[DFT-r2SCAN] Ca16IrSi7O32 (No. 8): D_calc = 3.30 g cm⁻³, energy above the convex hull of competing phases = 45 meV atom⁻¹, E_coh per atom = 6.08 eV per atom
[DFT-r2SCAN] La5IrSe4 (No. 87): D_calc = 6.96 g cm⁻³, energy above the convex hull of competing phases = 10 meV atom⁻¹, E_coh per atom = 5.66 eV per atom, total DOS at the Fermi energy = 0.88 per eV per atom